Computed values

r²SCAN+rVV10 gives Cd$_{2}$SbI (No. 122) a formation energy of -0.27 eV/atom.
r²SCAN+rVV10 gives Li2PdSn (F-43m) a formation energy of -0.58 eV/atom.
r²SCAN+rVV10 gives ScSbSe$_{3}$ (No. 160) a formation energy of -1.09 eV/atom.
r²SCAN+rVV10 gives intermetallic K$_{4}$Sr$_{12}$Sn$_{7}$Bi$_{12}$ (No. 218) a formation energy of -0.69 eV/atom.
r²SCAN gives Bi$_{12}$TiO$_{20}$ (bismuth titanium oxide) (No. 197) a formation energy of -1.49 eV/atom.
HSE06 predicts that LiBiSe$_{2}$ (lithium bismuth selenide) (No. 166) has a formation energy of -0.77 eV/atom.
r²SCAN gives NaLaAl3Si5 (P3m1) a formation energy of -0.19 eV/atom.
HSE06 predicts that garnet Li$_{3}$Y$_{3}$Te$_{2}$O$_{12}$ has a formation energy of -2.43 eV/atom.
r²SCAN predicts that Li2Ba3Fe4As6 (C2/m) has a formation energy of -0.72 eV/atom.
r²SCAN predicts that NiTiTe2 (P-3m1) (no spin) has a formation energy of -0.48 eV/atom.
r²SCAN gives TlInN (P-3m1) (no spin) a formation energy of 0.21 eV/atom.
r²SCAN predicts that Ta$_{2}$MoC$_{3}$ (tantalum molybdenum carbide) (No. 194) has a formation energy of -0.44 eV/atom.